Calculated properties

[vdW-DF2] Pb6S2SeTe3 (space group C2/m, no. 12) (remark: doubtful): hole mass (harmonic mean over directions) = 0.134 m_e